DFT results

Calculations on cubic ZnPt2Ge3 [Pn-3m] with GGA-PBEsol yield an energy of formation of -0.40 eV per atom.
Calculations on orthorhombic ZrBaO2F2 [Cmc2_1] with r²SCAN yield an energy of formation of -3.88 eV per atom.
Calculations on tetragonal lead monosulfide (PbS) [P4/m] with r²SCAN yield an energy of formation of -0.60 eV per atom. When PbS (Fm-3m) is measured, the formation enthalpy is -100.4 kJ/mol (298 K).
Calculations on monoclinic TaCa2N3 [C2/m] with r²SCAN yield an energy of formation of -1.45 eV per atom.
With r²SCAN+rVV10, we obtain for KInS2 [R-3m] an energy of formation of -1.15 eV per atom.
Calculations on tetragonal BaB5C [P4mm] with r²SCAN yield an energy of formation of -0.30 eV per atom.
Calculations on orthorhombic PdTh [Pnma] with r²SCAN yield an energy of formation of -0.77 eV per atom.
With r²SCAN, we obtain for HfZrO4 [P21212] an energy of formation of -3.74 eV per atom.